Computed values

Ta-W-Mo compound TaWMo3 (space group Cm, no. 8), -2.4% biaxial strain in the (001) plane by MACE-MPA-0 (machine-learned potential) -> atomic volume 15.9 Å3/atom
barium nitride (Ba3N2) (space group P-3m1, no. 164) by DFT-r2SCAN -> atomic volume 30.6 Å3/atom
Ru2CuAl6 (space group C2/m), at 10 GPa by PET-OMAD-S (machine-learned potential) -> atomic volume 13.0 Å3/atom
Co-Cu-Al compound CoCu4Al7 (space group Cmm2, no. 35) by DFT (LDA) -> atomic volume 13.4 Å3/atom
Al3B2Sb5 (space group I-4m2, no. 119) by DFT-r2SCAN -> atomic volume 24.7 Å3/atom
Al2Ga6Se5S3 (space group P3m1, no. 156), at 3 GPa by PET-MAD-S 1.6+D3(BJ) (machine-learned potential) -> atomic volume 21.7 Å3/atom
Pd5CdSb (space group P4/mmm) by BEEF-vdW -> atomic volume 18.2 Å3/atom
iron scandium silicide (FeSc2Si2) (space group Immm, no. 71) by DFT-HSE06 -> atomic volume 15.8 Å3/atom